r2SCAN+rVV10 run on a single Mo adatom on two layers of pseudomorphic Nb on Ta(110) (remark: the added element's arrangement is assumed) finished: distance to the nearest Nb atom (at the easiest hop's saddle) = 2.35 Å, height above the clean surface's outermost atom (at the easiest hop's saddle) = 1.73 Å, Bader charge (at the easiest hop's saddle) = -0.43 e, magnitude of its Hirshfeld spin moment (at the easiest hop's saddle) = 0.00 μB
transition-state theory on rev-vdW-DF2//r2SCAN+rVV10 run on bare W(110) surface, reaction Mo(cht)(CO)3 → Mo(cht)(CO)2* + CO* (Mo(cht)(CO)3 = tricarbonyl(cycloheptatriene)molybdenum) at a full inhibitor layer of bis(dimethylamino)dimethylsilane (bound by SiMe2(NMe2)2 → SiC4H12N* + C2H6N*; 1.3 per nm²), 1.48 nm² supercell, gas pressure 10 Pa (remark: not checked against measurements; a spectator ligand has slipped on or left its metal; from a constrained structure, not a true saddle; the inhibitors move aside, over an unknown barrier; the rate leaves out the wait in a deeper state, so may be far too fast; the top may be a constrained point on the way into the layer; with estimated vibrations) finished: log10 of the net rate per site in s⁻¹, ignoring competing reactions (150 °C) = -19.2, log10 of the net rate per site in s⁻¹, ignoring competing reactions (250 °C) = -16.5, log10 of the net rate per site in s⁻¹, ignoring competing reactions (350 °C) = -14.6
HSE06 run on ferroelectric orthorhombic hafnium oxide, point defect Sn_Hf (remark: this charge state isn't settled) finished: distance from the Sn atom to its nearest neighbour, O (charge +2) = 2.00 Å, displacement of the Sn atom from the lattice site (charge +2) = 0.18 Å, distance from the Sn atom to its nearest neighbour, O (charge 0) = 2.01 Å, displacement of the Sn atom from the lattice site (charge 0) = 0.07 Å, distance from the Sn atom to its nearest neighbour, O (charge -2) = 2.16 Å, displacement of the Sn atom from the lattice site (charge -2) = 0.14 Å
r²SCAN run on O vacancy in the near-interface region of crystalline monoclinic HfO2(001) on amorphous SiO2, site 0.7 Å inside monoclinic HfO2, counted from interface 1, coordinated to 2 Hf (remark: one site in one model; the same calculation in HSE06 missed its lab check) finished: transition level above valence band of monoclinic HfO2 (+2/+1) = 3.13 eV, transition level above valence band of monoclinic HfO2 (+1/0) = 3.80 eV
scalar-relativistic r2SCAN run on an isolated pair of neutral Cl and Ir atoms, lowest electronic state found, positive if the Ir end is positive finished: dipole moment (0.7 Å apart) = 1.39 D, dipole moment (0.8 Å apart) = 3.41 D, dipole moment (0.9 Å apart) = 0.03 D, dipole moment (1 Å apart) = -0.72 D, dipole moment (1.1 Å apart) = 0.22 D, dipole moment (1.2 Å apart) = 0.65 D
ωB97X-D3(BJ) run on transition state of the gas-phase silylation Pt(CH3)3Cp + SiH4 → Pt(SiH3)(CH3)3 + CpH, singlet PES finished: Pt-C distance (breaking bond) = 2.22 Å, Pt-C Mayer bond order (breaking bond) = 0.86, H-Si distance (breaking bond) = 2.06 Å, H-Si Mayer bond order (breaking bond) = 0.27, Pt-Si distance (forming bond) = 2.45 Å, Pt-Si Mayer bond order (forming bond) = 0.63
r2SCAN+rVV10 run on NH3 adsorbed on the clean anatase TiO2(101) surface, molecularly adsorbed at 0.86 per nm² finished: shortest bond from adsorbate N to surface Ti = 2.27 Å, largest change in N-H bond length on adsorption = 0.006 Å
optB88-vdW//rev-vdW-DF2 run on reaction RuH* + H* → Ru* + H2* on Ru/Si-terminated CsCl-type RuSi(110) (remark: this method puts whole depositions too far uphill) finished: reaction energy (each species adsorbed separately) = 0.36 eV
HSE06-D3//r2SCAN+rVV10 run on substrate-free MoS2 monolayer with sulfur vacancies on 1/16 of its top-face S sites and adsorbed MoO2Cl2, molecularly adsorbed at 0.72 per nm² (remark: not checked against measurements; at best metastable, as a reacted form is lower in r2SCAN+rVV10) finished: adsorption energy (negative if bound) = -0.80 eV
PBEsol on r2SCAN+rVV10 geometries run on short-circuited metal-ferroelectric-metal capacitor of P4mm PbTiO3(001) with IrO2-terminated SrIrO3(001) as the metal, film: 17 cation layers, termination: PbO, electrodes: SrIrO3 (cubic perovskite) strained to the film, model: abrupt single-domain (remark: the same calculation in r2SCAN+rVV10 missed its lab check; a band edge is near the Fermi level in r2SCAN+rVV10, so carriers may spill into the film; includes any change in the interface's bonding) finished: change in the electron barrier on polarization switching (pointing away from the electrode minus toward it) = 0.97 eV
scalar-relativistic ωB97M-V run on Li–Ni pair (neutral atoms, isolated), lowest-energy state found, with respect to the isolated atoms (remark: not checked against measurements) finished: interaction energy (0.07 Å apart) = 10359.9 eV, interaction energy (0.1 Å apart) = 6078.9 eV, interaction energy (0.125 Å apart) = 4254.7 eV, interaction energy (0.15 Å apart) = 3118.0 eV, interaction energy (0.2 Å apart) = 1803.6 eV, interaction energy (0.25 Å apart) = 1107.7 eV
LDA run on rutile TiO2 with 2 N_O + 1 V_O per 8 f.u., lowest-energy ordering found, stress-free Imm2 structure, ideal rutile setting with a ≤ b, clamped single-domain response at 0 K (remark: the same calculation in r2SCAN+rVV10 missed its lab check; undoped rutile TiO2 comes out much too soft) finished: lowest principal static permittivity = 50.2, middle principal static permittivity = 61.2, highest principal static permittivity = 84.1